| crystal | space group | method | interband part of Im ε(ω) at a photon energy of 3 eV | interband part of Im ε(ω) at a photon energy of 5 eV |
|---|---|---|---|---|
| PtZr6O | P-1 | r2SCAN meta-GGA | 15 | 8.7 |